Computed values

We ran r2SCAN+rVV10 on neutral interstitial Kr (Kr_{i}) in K2BaThS4 (#10) (32-atom cell) and found that its calculated width of the largest electronic gap close to EF is 2.673 eV and its calculated energy separation between the highest filled and lowest empty states is 2.673 eV.
When the (010) surface plane of VMo3 (#71) (10.9 Å film) is calculated with GGA-PBEsol, the DOS near EF (about ±0.2 eV) is 0.813 states/eV per atom.